Computed values

Cr2 Ru1 V3(110) surface (P4/mmm, no. 123), 8.2 Å film / r2SCAN / surface energy 3.25 J/m2
Co5 Cu1 Ni1(11-20) surface (R3m, no. 160), 4.9 Å film / PBEsol / surface energy 2.72 J/m2
Co2 Ni1 Pd1(11-20) surface (P-6m2, no. 187), 6.4 Å film / PET-OMat-S (machine-learned potential) / surface energy 2.00 J/m2
Ca1 Mg4 Pd2(001) surface (P42/mnm, no. 136), 8.8 Å film / r2SCAN+rVV10 / surface energy 1.09 J/m2
Cu1 Mn1 Pt3(001) surface (Cmcm, no. 63), 7.7 Å film / SevenNet-l3i5 (machine-learned potential) (remark: not the ground state) / surface energy 1.90 J/m2
Cu6 Ge1 Zn5(001) surface (P2/m, no. 10), 19.1 Å film / LDA (remark: doubtful: it includes the strain energy of another functional's geometry) / surface energy 1.42 J/m2
Pd5 Sn1(100) surface (C2/m, no. 12), 16.5 Å film / r2SCAN+SOC (remark: doubtful: it includes the strain energy of another functional's geometry) / surface energy 1.60 J/m2
Hf1 Nb1 O8 Ti2(010) surface (Cmmm, no. 65), 10.0 Å film / PBEsol (remark: doubtful) / surface energy 0.68 J/m2